Calculated properties

Formula & Symmetry & System & Functional & Remark & Result \\
\hline
Zr3MnO & Pm-3m & -1% uniaxial strain along [110] & HSE06 & - & lowest Γ-point phonon frequency excluding acoustic modes (imaginary reported as negative) 158.3 cm⁻¹ \\
TaV$_{5}$ & #164 & - & PET-MAD-S 1.6 (machine-learned potential) & - & lowest Γ-point phonon frequency excluding acoustic modes (imaginary reported as negative) 141.3 cm⁻¹ \\
GaAl2N2P & Cm & - & PBEsol & - & lowest Γ-point phonon frequency excluding acoustic modes (imaginary reported as negative) 153.8 cm⁻¹ \\
KAlS$_{2}$ & #166 & - & SOGGA & - & lowest Γ-point phonon frequency excluding acoustic modes (imaginary reported as negative) 117.6 cm⁻¹; mean high-frequency relative permittivity 5.180; static refractive index n(0) averaged over directions 2.276; Δn (n$_{e}$ − n$_{o}$) -0.208 \\
YRhZn & Cmcm & - & PBEsol & - & lowest Γ-point phonon frequency excluding acoustic modes (imaginary reported as negative) 107.4 cm⁻¹; λ 0.316; electron MFP at 300 K 7.410 nm \\
MoWS6 & P4/n & - & r2SCAN & doubtful: it relaxed to a cell whose proportions differ from the given one's by over 8% & lowest Γ-point phonon frequency excluding acoustic modes (imaginary reported as negative) 20.45 cm⁻¹ \\
α-quartz SiO$_{2}$ & #154 & +4.5% shear strain between [1-100] and [0001] & HSE06 & - & lowest Γ-point phonon frequency excluding acoustic modes (imaginary reported as negative) 101.3 cm⁻¹ \\
Y$_{2}$HfGa$_{5}$ & #107 & - & PET-OMat-S (machine-learned potential) & - & lowest Γ-point phonon frequency excluding acoustic modes (imaginary reported as negative) 47.09 cm⁻¹ \\